formula, symmetry, case, theory, EA [eV], expt.
Sn₂PtSe₆, P3̄1m, "two-dimensional crystal, layer count 4", DFT-HSE06, 4.57, -
InZnVF₆(112̄0) surface, P312, 5.3 Å thick layer, DFT-HSE06, 2.52, -
MgZn₂O₃(110) surface, C222₁, 12.9 Å thick layer, HISS, 3.82, -
wolframite-type ScNbO₄(110) surface, P2/c, 7.3 Å thick layer, DFT-HSE06, 3.12, -
Ba₂PN₃(001) surface, P1̄, 18.8 Å thick layer, HISS+SOC, 0.87, -
Sc₃BC₃(110) surface, P4/mmm, 4.7 Å thick layer, DFT-r2SCAN, 3.44, -
RhSnTe(100) surface, P2₁/c, 11.8 Å thick layer, DFT-PBEsol, 4.79, -
ZnSe(100) surface, P4₂/mnm, 10.3 Å thick layer, DFT-r2SCAN, 3.70, ZnSe (F-43m): electron affinity 4.06 eV